DD-RSH-CAM predicts that a missing O atom in SrCa2O3 (P-3m1) (Wyck. 1b, frac. coords. 0 0 0.5) (remark: further charges may be stable) has a (2+/+) CTL above the VBM of 3.26 eV, a (2+/+) CTL below the CBM of 3.40 eV, a (+/0) CTL above the VBM of 4.88 eV and a (+/0) CTL below the CBM of 1.77 eV.

DD-RSH-CAM predicts that Br replacing Se in RbBSe3 (P2_1/c) (Wyckoff position 4e at (0.04, 0.69, 0.86)) (remark: further charges may be stable) has a (+/-) CTL above the VBM of 1.71 eV and a (+/-) CTL below the CBM of 1.57 eV.

r2SCAN+rVV10 predicts that the (0001) surface of CsAu3Se2 (P-3m1) (ending in half a plane of Cs over Se) has a calculated surface electronic gap of 1.96 eV.

DFT-r2SCAN gives the quartz-type AlAsO4 (01-12) surface (O-terminated, with O beneath) an out-of-plane displacement of outer oxygen atoms (positive away from the slab centre) of -1.02 angstrom.

Measurements on ZnO (P63mc) find a defect level above the valence band of 1.45 eV (single crystal, for N, deep acceptor, N on O site, charge transition level, excitation photoluminescence) and a defect level above the valence band of 180 meV (for N, acceptor, photoluminescence). DFT-HSE06 predicts that N replacing O in zinc-blende ZnO has a (+/0) CTL above the VBM of 0.22 eV, a (+/0) CTL below the CBM of 2.18 eV, a (0/-) CTL above the VBM of 1.49 eV and a (0/-) CTL below the CBM of 0.91 eV.

DFT-HSE06 gives the orthorhombic BaF2 (100) surface (Pnma) (F-terminated, with F and 2 Ba beneath, from the bulk band edges) an electron affinity (EA) of -0.22 eV.

DFT-r2SCAN predicts that the MoN2 (10-12) surface (P-6m2) (N-terminated, with MoN beneath, from the bulk band edges) has an electron affinity (EA) of 4.22 eV.

r2SCAN with HSE06 band edges gives a Li interstitial in PtF4 (Fdd2) a spectral width of the emission at T = 300 K (h⁺ capture, initial q = 0) of 0.35 eV.

r2SCAN+rVV10 gives a (001) slab of In2Te5(II) (C2/c) (Te-terminated, with Te and In beneath) a surface energy γ of 0.16 J/m².

DFT-r2SCAN predicts that the (10-10) surface of BiTiTaO6 (P-31c) (ending in half a plane of Bi2O4 over TiTa) has a surface energy γ of 0.95 J/m².

DFT-r2SCAN gives the beta1-Cu3Al (100) surface (Fm-3m) (terminated by a half layer of Cu, with CuAl beneath) an out-of-plane displacement of outer copper atoms (positive away from the slab centre) of -0.27 angstrom.

PBE0 gives a missing Si atom paired with a Li interstitial in low quartz (SiO2) (remark: the host may rearrange around v_Si–Li_i(-1)) a (-/2-) CTL above the VBM of 4.57 eV.

DFT-HSE06 gives Ge replacing B in CaSi(BO3)2 (R-3) a (+/-) CTL above the VBM of 5.07 eV and a (+/-) CTL below the CBM of 2.78 eV.

r2SCAN with HSE06 band edges predicts that S vacancy in Cu3VTe3S (R3m) (in the growth that favours it most) has a charge-state +1 formation energy (E_F at the VB maximum) of 2.38 eV and a charge-state 0 formation energy (E_F at the VB maximum) of 2.87 eV.

DFT-HSE06 predicts that the (10-1) surface of CaLa2TiO6 (P21/c) (ending in O over O and O, from the bulk band edges) has an electron affinity (EA) of 1.43 eV.

r2SCAN+rVV10 gives the ordered CdSe0.2S0.8 (11-20) surface (R3m) (Cd5SeS4-terminated, with Cd5SeS4 beneath, from the bulk band edges) an ionisation energy of 6.02 eV.

DFT-HSE06 gives Sc replacing Ga paired with a F interstitial in GaN (remark: Sc_Ga–F_i can rearrange into a lower defect; F_i can rearrange into a lower defect) a binding energy E_b (energy cost of separating the pair) for (Sc_Ga–F_i)^{-} formed from Sc_Ga^{0} + F_i^{-} of 0.74 eV.

DFT-r2SCAN predicts that As/Y site exchange in YAsSe (Pnma) (charge: 0) has an antisite pair formation energy (nearby sites) of 4.47 eV.

DFT-HSE06 gives an O interstitial in BaSn(PO4)2 (C2/m) (remark: further charges may be stable) a (+/0) CTL above the VBM of 2.18 eV, a (+/0) CTL below the CBM of 3.76 eV, a (0/2-) CTL above the VBM of 3.31 eV and a (0/2-) CTL below the CBM of 2.63 eV.

r2SCAN+rVV10 predicts that Ag2SbF8 (C2/m) has an atomic volume of 14.2 Å³ per atom.

r2SCAN with HSE06 band edges gives N on O's site in LiInMo3O8 (P3m1) (site 3d at 0.5 0.5 0.32) a free-to-bound emission linewidth at 300 K (electron capture in charge state 0) of 0.47 eV.

r2SCAN+rVV10 predicts that the MgZnSn2As4 (101) surface (I-4) (terminated by a half layer of As, with Zn, As and Sn beneath and, on the other side, terminated by a half layer of As, with Mg beneath) has a surface energy γ̄ (mean of top and bottom surfaces) of 0.86 J/m² and an average isotropic surface stress (positive = tensile) of 1.8 N/m.

DFT-r2SCAN gives diffusion of interstitial P in HfO2 (P2_1/c) (monoclinic, charge state -1) a migration barrier within the (1 0 0) plane of 1.57 eV and an upper limit on E_mig for 3D diffusion of 2.51 eV.

DFT-HSE06 predicts that Si replacing Al paired with Zr replacing Al in corundum (Al2O3) has a metastable (-/2-) CTL above the VBM of 7.34 eV and a metastable (-/2-) CTL below the CBM of 0.76 eV.

r2SCAN with HSE06 band edges gives Co replacing Ti in SrTiO3 (R-3c) (remark: further charges may be stable; By its imaginary polar vibration the perfect crystal would distort at 0 K, and these numbers are for the undistorted form) a (2+/+) CTL above the VBM of 0.74 eV, a (2+/+) CTL below the CBM of 2.66 eV, a (+/0) CTL above the VBM of 0.96 eV, a (+/0) CTL below the CBM of 2.44 eV, a (0/-) CTL above the VBM of 1.23 eV and a (0/-) CTL below the CBM of 2.17 eV.

DFT-r2SCAN predicts that the YbNi4Cd (100) surface (F-43m) (terminated by a half layer of Cd, with 2 Ni beneath) has an azimuthally averaged tensile surface stress of 1.0 N/m.

r2SCAN with HSE06 band edges gives Cr replacing Sn in BeZnSn2As4 (I-4) (crystallographic site 2d, (x, y, z) = (0, 0.5, 0.75)) a (0/-) CTL above the VBM of 0.45 eV, a (0/-) CTL below the CBM of 0.70 eV, a (-/2-) CTL above the VBM of 1.09 eV and a (-/2-) CTL below the CBM of 0.06 eV.

DFT-r2SCAN predicts that a neutral missing Se atom in stannite-type Cu2MnSnSe4 (Se-rich conditions) has a defect formation energy of 2.07 eV.

DFT-r2SCAN gives a dilute solid solution of iron in Y4C5 (Pbam) (remark: it replaces C; with a chemical potential of -0.58 eV for the replaced atom) a solution energy E_sol (elemental solute reference) of 2.47 eV.

r2SCAN with HSE06 band edges gives a missing F atom in BaAl(BO3)F2 (P-62c) (defect formation energy minimized over growth conditions) (remark: further charges may be stable) a charge-state +1 formation energy (E_F at the VB maximum) of -4.21 eV, a charge-state 0 formation energy (E_F at the VB maximum) of 1.84 eV and a charge-state -1 formation energy (E_F at the VB maximum) of 8.31 eV.

r2SCAN+U gives the (01-12) surface of FeGaF6 (R-3) (ending in half a plane of F over 2 F, FeGa, 2 F and 2 F) a surface energy γ of 0.71 J/m².

DFT-r2SCAN gives the double perovskite Sr2CuWO6 (001) surface (terminated by a half layer of Sr, with O beneath, from the bulk band edges) an electron affinity (EA) of 1.88 eV.